First-principles data

* InGa3N4 (space group Pmm2), C substituting for N (next to 2 Ga and 2 In), 1 in 16: GGA-PBEsol ΔE_sub 3.3 eV
* TaMo2Si6 (space group C222), neutral Ta vacancy, 36-atom cell: r2SCAN+SOC DOS within ~0.4 eV of EF 0.299 states/eV per atom